MoO2(NH2)Br(ad) → MoO2(NH)Br(ad) + H(ad) on β-Mo2N(001) (Mo/N-terminated) | harmonic transition-state theory on optB88-vdW//rev-vdW-DF2 (remark: the same calculation in rev-vdW-DF2 missed its lab check on barriers; the program warned about an electronic state) | log10(k_rev/s⁻¹) at 300 °C, per site at unit coverages: 3.2